[rev-vdW-DF2//r²SCAN+rVV10] clean alpha-Al2O3 (0001), etch step PF3(g) → F (on 1 Al) + PF2 (on 1 Al and 1 O) (PF3 breaking its P-F bond), 1.37 nm² slab model (remark: not checked against measurements): forward barrier from the adsorbed state = 0.19 eV, transition-state energy minus the sum of the isolated reactant energies = -0.54 eV, Ea (reverse) = 1.43 eV
[rev-vdW-DF2] otherwise hydrogen-terminated Si(110) surface, band of the bend of SiH bonded to Ge and two Si (2 modes per cell) at the reacting site before the step SiH2Cl* → SiH* + HCl(g) (at two bonded surface atoms (Ge-SiH2Cl and Ge-H)), A_cell = 1.3 nm²: intensity-weighted average harmonic wavenumber = 604 cm⁻¹